Simulation summary

HSE06 on r²SCAN geometries gives an In atom (bonded to 6 O at 2.11 to 2.47 Å) in a-InGaZnO4 (cooling rate 3 K/ps) (defect-free, quenched sample 3) (remark: such values missed their lab check, which had only other elements; a learned potential made the glass) a C_Q (e²qQ/h) of ¹¹⁵In of -130 MHz.